orthorhombic (Pca2_1) Hf₀.₅Zr₀.₅O₂(001) ferroelectric capacitor with Ta-terminated TaN(111) electrodes at zero bias, 8 cation planes thick, ordered alloy, rock-salt TaN strained to fit the film, abrupt single-domain model, polarization counted from cubic fluorite, with 1 O added for each outermost cation at its top interface, polarized toward the top interface | LDA on r2SCAN+rVV10 geometries (remark: not checked against measurements; an electrode reconstructed; an electrode reconstructed in the reference capacitor) | ΔΦ_Bn (top interface, vs. stoichiometric interface): -0.95 eV